## (110) Ti4Ag3 surface [#139], thickness t = 4.1 Å
r2SCAN+rVV10 results
density of states within about 0.2 eV of the Fermi energy: 1.301 states/eV per atom

## (110) Sc3RhGa2 surface [#123], thickness t = 9.3 Å
vdW-DF3-opt1 results
density of states within about 0.2 eV of the Fermi energy: 0.758 states/eV per atom

## TaMoSe4 [Pm]
optB86b-vdW results
density of states within about 0.2 eV of the Fermi energy: 0.554 states/eV per atom

## Pd6AgZn2 [#69]
HSE06 results
density of states within about 0.2 eV of the Fermi energy: 0.266 states/eV per atom

## BaCu2P4 [Fddd], (010) surface, 7.5 Å film
PBEsol results
density of states within about 0.2 eV of the Fermi energy: 0.214 states/eV per atom

## (101) SrNi2Ge2 surface [#139], thickness t = 11.5 Å
HISS results
density of states within about 0.2 eV of the Fermi energy: 0.417 states/eV per atom

## (100) Sc2MoGa5 surface [#107], thickness t = 12.3 Å
r2SCAN results
density of states within about 0.2 eV of the Fermi energy: 0.505 states/eV per atom

## (11-20) IrCo2Ni surface [#187], thickness t = 5.2 Å
r2SCAN+rVV10 results
density of states within about 0.2 eV of the Fermi energy: 0.928 states/eV per atom
spin polarisation of the electronic states near the Fermi level: -67.30 %
maximum site-projected spin moment: 2.173 μB

## (110) Hf2AgCu surface [#99], thickness t = 7.0 Å
HSE06 results
density of states within about 0.2 eV of the Fermi energy: 0.547 states/eV per atom

## AuSn [#123]
PBEsol+D3(BJ) results
density of states within about 0.2 eV of the Fermi energy: 0.440 states/eV per atom
average band velocity magnitude at E_F: 11.78 10⁵ m/s

## (010) InSn3Bi surface [#11], thickness t = 6.0 Å
LDA results
density of states within about 0.2 eV of the Fermi energy: 0.459 states/eV per atom

## HfTaNb [#107]
r2SCAN results
density of states within about 0.2 eV of the Fermi energy: 1.290 states/eV per atom
average band velocity magnitude at E_F: 3.868 10⁵ m/s